Calculated properties

CsCl-type TiRu, Ni_Ti center, 1-in-16 replacement by optB86b-vdW → N(E) within ~0.4 eV of EF 0.456 states/eV per atom, near-EF spin polarization -8.83 %, cell spin magnetic moment 1.401 Bohr magnetons, largest local spin magnetic moment μ_spin 0.612 Bohr magnetons
In2Ga5P6As (space group P1), neutral P vacancy (site 1 of 6), 42-atom cell by HSE06 hybrid DFT → calculated largest spacing between adjacent energy levels near the Fermi level 0.626 eV, calculated HOMO-LUMO energy gap ΔEHL 0.000 eV
tetragonal Sr2ZnGa4Al3 (space group #115) by r2SCAN meta-GGA → a-axis lattice constant 4.370 angstrom, c 10.97 angstrom
hexagonal Ru2CoCu (space group #187), neutral Cu_Co center, 36-site supercell by SOGGA (remark: doubtful) → cell spin magnetic moment 7.198 Bohr magnetons